Calculations on Co₈Fe₄AlSi₃ in Pm3̄m ((001)-plane biaxial strain: -3%) with DFT (PBEsol) yield a crystallographic density Dx of 7.860 g/cm3, a mean distance to the closest neighbouring atom of 2.384 Å, a shortest Fe–neighbor distance in the first coordination shell of 2.365 Å, a maximum first-shell bond length around iron of 2.424 Å and a strain perpendicular to the (001) plane of 4.966 %. Calculations on Ba₂CoCuN in P4/mmm with DFT (r2SCAN) yield a crystallographic density Dx of 5.968 g/cm3, a mean distance to the closest neighbouring atom of 2.514 Å, a cell parameter a of 5.708 Å, a lattice parameter c of 3.511 Å and a mean distance d_avg of the 10 nearest atoms from the Cu site of 3.383 Å.